| Formula | Space group | Case | Functional | Near-Fermi-level density of states (DOS, window half-width ≈ 0.4 eV) [states/eV per atom] |
|---|---|---|---|---|
| tetragonal Al5 Ir1 Ti1 | P4/mmm | substitutional Ru impurity at the Ir site (RuIr), 1/4 substitution | r2SCAN | 0.381 |
| W3As5Br | C2/m | close pair | vdW-DF3-opt1 | 0.449 |
| WC-type molybdenum monocarbide | - | substitutional Co impurity at the Mo site (CoMo), 1/18 substitution | PBEsol | 0.284 |
| monoclinic Mo1 Ru2 Si3 Zr3 | Cm | substitutional Ta impurity at the Zr site (TaZr) (site 1 of 2), 1/9 substitution | PBEsol | 0.391 |